DFT results

* 4H-SiC (P6_3mc), carbon-site chlorine complexed with a vacancy on the carbon sublattice, 4H polytype, charge +2, spin 1/2, on the quasi-cubic site of C and the quasi-cubic site of C, about C1 symmetry, nucleus: C with 4 Si at 1.88 to 2.01 Å, 4.62 Å from the atom with the most spin: DD-PBE0 on HSE06 geometries carbon-13 contact hyperfine coupling 41.2 MHz, anisotropic ¹³C HFC A_aniso (A∥ = A_iso + 2A_aniso) 5.26 MHz, integrated spin magnetization in the atom's Voronoi volume 0.055 electrons
* cubic diamond (C), interstitial carbon complexed with interstitial carbon, charge -1, spin 1/2, about C1 symmetry, nucleus: C with 4 C at 1.53 to 1.55 Å, 2.4 Å from the atom with the most spin: DD-PBE0 on HSE06 geometries carbon-13 contact hyperfine coupling 31.8 MHz, anisotropic ¹³C HFC A_aniso (A∥ = A_iso + 2A_aniso) 1.76 MHz, integrated spin magnetization in the atom's Voronoi volume 0.021 electrons